Computed values

- Al1 Pt1 (#198): r2SCAN + defect scattering theory (remark: not checked against measurements; only the initial slope, as a whole at.% may add far less; may not be converged with the cell's size; spin-orbit coupling would change it) residual resistivity per at.% of excess Pt (dilute limit, with Pt on Al's site as the compensating defect) 59.5 μΩ cm